First-principles data

[WC] orthorhombic SnZnCdO4 [Pmma]: calculated widest gap near the Fermi level = 0.388 eV, calculated gap between filled and empty levels = 0.388 eV
[rSCAN] SnSb2Te4, 2D form: electron affinity = 4.27 eV
[PET-OMat-S (machine-learned potential)] cubic Ti2Ni [Fm-3m], (111) face, 13.3 Å thick layer: surface energy = 1.26 J/m2
[DFT-PBE] tetragonal SnSi2Ge3 [I-4m2], (100) face, H-terminated 8.2 Å slab: ionization energy = 4.41 eV
[SevenNet-l3i5+D3(BJ) (machine-learned potential)] trigonal ordered MoSe1.25Te0.75 [P3m1], Bi(Te) center (site 2 of 3), substitution level 1/9: substitution energy = 0.97 eV
[DFT (r2SCAN)] Ge7SeTe6 [R3], neutral Ge-on-Te antisite (site 1 of 2), 28-atom cell, from the pure elements (remark: doubtful): formation energy = 1.58 eV
[DFT (r2SCAN)] tetragonal MgH2: elastic constant C44 = 41.22 GPa, Poisson's ratio (Hill average) = 0.212, longitudinal speed of sound in a polycrystal = 8.491 km/s, transverse speed of sound in a polycrystal = 5.132 km/s, elastic Debye temperature = 784.7 K
[DFT (r2SCAN)] Pt2TiS2Se4, 2D form (remark: doubtful): ionization energy = 5.80 eV
[DFT-PBEsol] WS2, neutral W-on-S antisite in a sheet, 36-atom cell (remark: doubtful): electron affinity = 4.71 eV
[DFT-PBE] γ-MoC [P-6m2], neutral B interstitial, 36-atom cell, from the pure elements: formation energy = 0.44 eV
[DFT-PBEsol] monoclinic ordered MgS0.75Te0.25 [Pm], Bi(Te) center (site 2 of 2), substitution level 1/4: substitution energy = 2.34 eV
[rVV10] monoclinic ordered GeS0.25Se0.75 [Pm]: bulk modulus = 29 GPa
[LAK] tetragonal ordered Ba0.5Sr0.5HfO3 [P4/mmm]: calculated band gap = 4.48 eV
[AM05] triclinic ordered Hf1.5Zr1.5CN [P1], Se(N) center (next to 4 Hf and 2 Zr), substitution level 1/6 (remark: doubtful: it includes the strain energy of another functional's geometry): substitution energy = 3.74 eV
[HSE06@PBE] tetragonal BiOCl, 2D form, 3 layers thick: electron affinity = 4.59 eV
[DFT (r2SCAN)] Sc5In2N7 [C2/m], neutral N vacancy (next to 1 In and 5 Sc), 42-atom cell, from the pure elements: formation energy = 3.45 eV